Crystal  Symmetry  System  Theory  Remark  Result
PbMg3S2Se2  Cmmm  -  DFT (PBEsol)  -  lowest zone-centre optic mode frequency (negative when imaginary) 57.39 1/cm; one-third of the trace of the high-frequency dielectric tensor 8.298; n<sub>∞</sub> (orientational average) 2.881
InAlAs2  P-3m1  -  r2SCAN meta-GGA  doubtful  lowest zone-centre optic mode frequency (negative when imaginary) 82.80 1/cm
rock-salt TiN  Fm-3m  +1% uniaxial strain along [001]  DFT-LDA  -  lowest zone-centre optic mode frequency (negative when imaginary) 521.5 1/cm
Cr1 N3 Ti1 W1  P-3m1  -  PET-OMat-S (machine-learned potential)  -  lowest zone-centre optic mode frequency (negative when imaginary) 59.64 1/cm